Q: What does N12 give for MnFeCu2Te4 (P-42m) (remark: not the ground state; doubtful: it includes the strain energy of another functional's geometry)?
A: The mixing energy relative to MnCu3Te4 and MnFe3Te4 in the P-43m structure is 14.44 meV per atom.